DFT results

the reaction NiCl2* + H* → NiCl* + HCl* on Al/Ni-terminated NiAl(110) precovered with 12.8 H per nm², 0.94 nm² cell by optB88-vdW//rev-vdW-DF2 (remark: the same calculation in rev-vdW-DF2 missed its lab check on clean surfaces' barriers; the layer rearranges into a higher form than its reference, and a lower one may exist) -> E_TS − E_IS, with the reactants adsorbed separately as the initial state 1.05 eV, E_a of the reverse step, with the products adsorbed apart as the reference 0.18 eV, TS energy shift, covered minus clean surface, gas-referenced -0.10 eV
the reaction Zr(CH3O)* + H* → Zr* + CH3OH* on Al-terminated D023-ZrAl3(110) by RPBE//rev-vdW-DF2 (remark: the saddle is only one stage's, and another may be higher; DFT didn't follow the whole path) -> E_TS − E_IS, with the reactants adsorbed separately as the initial state 2.20 eV
reaction Rh(C2H4)2(Cp)* + O* → Rh(C2H4)2* + cyclo[CH(O)CHCHCHCH]* on Rh(111) precovered with 5.1 O per nm², slab area 1.57 × 10⁻¹⁴ cm² per cell by r2SCAN+rVV10//rev-vdW-DF2 (remark: the same calculation in rev-vdW-DF2 missed its lab check on clean surfaces' barriers; only an estimate, as no saddle converged; the slab's lower magnetic state isn't used) -> E_TS − E_IS, with the reactants adsorbed separately as the initial state 1.27 eV
reaction Ru(cymene)(chd)* + O* → Ru(cyclo[CH2CHCHCHCHCH])(cymene)* + OH* on Ru(0001) precovered with 7.5 O per nm², 1.59 nm² cell, chd: 1,3-cyclohexadiene, cymene: p-cymene by optB88-vdW//rev-vdW-DF2 (remark: the same calculation in rev-vdW-DF2 missed its lab check on clean surfaces' barriers; includes a transfer of charge that depends on the cell, and is probably overstated) -> E_TS − E_IS, with the reactants adsorbed separately as the initial state 0.61 eV